According to DFT-r2SCAN, VWMo2 [P4/mmm] (remark: metallic, and in good metals electrons carry most of the heat) has a ratio of bulk modulus to shear modulus of 2.33, a longitudinal wave velocity of 5.97 km s⁻¹, a vt of 3.12 km s⁻¹, an average sound speed v_avg of 3.49 km s⁻¹, a TD of 421 K and a κ_min of 1.1 W/m·K.